DFT results

Within DFT-LDA, stannite-type Cu2ZnSiS4 is found to have an average electron effective mass of 0.20 m₀.